vdW-DF3-opt1 gives a (100) film of Rb2NbO3F (about 10 Å thick, with Cs for the outermost Rb) a theoretical energy gap of 0.47 eV. hybrid DFT (HSE06) predicts that Ca3IrIn3Ge2 in P-62m has a theoretical energy gap of 0.00 eV. DFT (PBEsol) predicts that a (1 1 0) slab of MgCo5Ga4 in P4/mmm (film 6.1 angstroms in thickness) has a theoretical energy gap of 0.00 eV. DFT (r2SCAN) predicts that Pt2Pd in I4/mmm has a theoretical energy gap of 0.00 eV. DFT-LDA predicts that the (001) surface of wolframite-type FeVO4 in P2/c (9.5 Å film) (remark: not the ground state) has a theoretical energy gap of 0.00 eV. In experiments on bulk FeVO4 (P-1), the optical gap is 2.1 eV. hybrid DFT (HSE06) gives a (0 1 0) slab of K2HSBr in P21/m (film 9.6 angstroms in thickness) a theoretical energy gap of 4.09 eV. DFT-LDA gives a freestanding sheet of ThOHCl in R-3m (1L) a theoretical energy gap of 3.82 eV. hybrid DFT (HSE06) gives a (1 0 0) slab of Ni8P in I4/mmm (film 10.9 angstroms in thickness) a theoretical energy gap of 0.00 eV. hybrid DFT (HSE06) predicts that Al4GaSb3Se3 in Pmm2 has a theoretical energy gap of 1.26 eV. HSEsol predicts that the (100) surface of Ca3Ga2Ge2 in Immm (10.1 Å film) has a theoretical energy gap of 0.00 eV. DFT (PBEsol) gives the (11-20) surface of VCo2Si3 in R3m (3.7 Å film) a theoretical energy gap of 0.00 eV. HISS+SOC predicts that a freestanding sheet of ZrNbSe4 in P2/m (2 layers thick) has a theoretical energy gap of 0.00 eV.